## As2CrNi3 [Ibam, #72]
PBEsol+DMFT results
largest paramagnetic-state d-shell local moment at long times: 1.431 μB
max. d-shell μ_inst: 2.427 μB
m*/m_band: 2.114